First-principles data

the gas-phase oxygen transfer Ir(acac)(CO)2 + N2O → IrO(acac)(CO)2 + N2 (acac: acetylacetonate) was studied in PBE0-D3(BJ)//ωB97X-D3(BJ) (remark: the same calculation in ωB97M-V missed its lab check on activation energies), where its H(TS) − ΣH(isolated starting reactants) at 298 K for step 2 of 2 on the singlet path equals 187.9 kJ mol⁻¹.